{"compound": "silicon (Si)", "space_group": "No. 227", "system": "ordered substitutional alloy with Mg occupying 1/16 of the Si sites, F-43m Si15Mg cell, zero net charge, (111)[11-2] shear deformation with all other strains free to relax", "method": "RPBE", "true shear stress (at 1.4% shear strain) [GPa]": 0.39, "true shear stress (at 3.5% shear strain) [GPa]": 0.99, "true shear stress (at 7% shear strain) [GPa]": 2.02, "true shear stress (at 10.5% shear strain) [GPa]": 2.96, "true shear stress (at 14% shear strain) [GPa]": 3.78, "true shear stress (at 17.5% shear strain) [GPa]": 4.29}
{"compound": "hexagonal aluminum nitride (AlN)", "space_group": "No. 186", "system": "hexagonal wurtzite, shear plane (10-11), shear direction [-12-10], cell otherwise free to deform", "method": "r²SCAN", "true shear stress (at 21% shear strain) [GPa]": 22.0, "true shear stress (at 24.5% shear strain) [GPa]": 23.2, "true shear stress (at 26.2% shear strain) [GPa]": 23.2, "true shear stress (at 28% shear strain) [GPa]": 21.9}